ordered ScTa$_{0.5}$Nb$_{0.5}$N$_2$ [P3m1], -1.2% biaxial strain parallel to (11-20) by DFT-PBE -> unit cell dimension a 3.065 Å, c lattice constant 20.99 Å, density 8.086 g/cm3, average nearest-neighbour interatomic distance 2.183 Å, minimum first-shell coordination distance d$_{min}$ of Sc 2.168 Å, maximum first-shell bond length around scandium 2.251 Å
Nb$_3$MoO$_8$ [C222], [001] axis strained uniaxially by -0.75% by DFT-PBEsol -> unit cell dimension a 5.679 Å, length of lattice vector b 8.580 Å, c lattice constant 5.622 Å, density 6.094 g/cm3, average nearest-neighbour interatomic distance 1.982 Å, minimum first-shell coordination distance d$_{min}$ of O 1.943 Å
PdTa$_2$S$_5$Se, isolated sheet by DFT-PBEsol -> unit cell dimension a 3.248 Å, length of lattice vector b 18.13 Å, average nearest-neighbour interatomic distance 2.404 Å, z$_{max}$ − z$_{min}$ of the atomic positions 3.599 Å, minimum first-shell coordination distance d$_{min}$ of Pd 2.321 Å, maximum first-shell bond length around palladium 2.441 Å
iron (Fe) [I4/mmm] by DFT-PBE -> unit cell dimension a 2.417 Å, c lattice constant 3.684 Å, density 8.615 g/cm3, average nearest-neighbour interatomic distance 2.417 Å, minimum first-shell coordination distance d$_{min}$ of Fe 2.417 Å, maximum first-shell bond length around iron 2.513 Å [expt.: Fe (cubic): density = 7.86 g/cm³ (293 K)]
ordered Na$_{0.5}$Li$_{0.5}$GaSe$_2$ [C222$_1$] by DFT-PBEsol -> unit cell dimension a 9.190 Å, length of lattice vector b 9.649 Å, c lattice constant 9.190 Å, density 3.956 g/cm3, average nearest-neighbour interatomic distance 2.462 Å, minimum first-shell coordination distance d$_{min}$ of Li 2.556 Å
WTi3Se5TeS2 [P3m1] by rVV10 -> unit cell dimension a 3.465 Å, c lattice constant 25.83 Å, density 5.651 g/cm3, average nearest-neighbour interatomic distance 2.563 Å, minimum first-shell coordination distance d$_{min}$ of Ti 2.406 Å, maximum first-shell bond length around titanium 2.589 Å
InAlN2 [P3m1], +1% biaxial strain in the (0001) plane by DFT-PBEsol -> unit cell dimension a 3.340 Å, c lattice constant 5.417 Å, density 5.387 g/cm3, average nearest-neighbour interatomic distance 1.960 Å, minimum first-shell coordination distance d$_{min}$ of Al 1.869 Å, maximum first-shell bond length around aluminum 2.000 Å
CdSnSb$_2$ [R3m] by DFT-PBEsol -> unit cell dimension a 4.622 Å, c lattice constant 22.29 Å, density 5.732 g/cm3, average nearest-neighbour interatomic distance 2.783 Å, minimum first-shell coordination distance d$_{min}$ of Sb 2.733 Å, maximum first-shell bond length around antimony 2.917 Å
thallium iodide (TlI), isolated sheet by DFT-PBEsol -> unit cell dimension a 4.839 Å, average nearest-neighbour interatomic distance 3.237 Å, z$_{max}$ − z$_{min}$ of the atomic positions 3.391 Å
In3GaAl2Sb6 [P3m1], -1.5% biaxial strain in the (11-20) plane by DFT-PBEsol -> unit cell dimension a 4.431 Å, c lattice constant 21.56 Å, density 5.357 g/cm3, average nearest-neighbour interatomic distance 2.682 Å, minimum first-shell coordination distance d$_{min}$ of Al 2.632 Å, maximum first-shell bond length around aluminum 2.702 Å
Ni$_3$Ag$_3$Sn$_2$ [P4mm], P = 10 GPa by DFT-PBE -> unit cell dimension a 3.135 Å, c lattice constant 12.25 Å, density 10.17 g/cm3, average nearest-neighbour interatomic distance 2.648 Å
Hf$_5$CrSb$_9$ [P4/n] by DFT-PBE -> unit cell dimension a 9.050 Å, c lattice constant 8.604 Å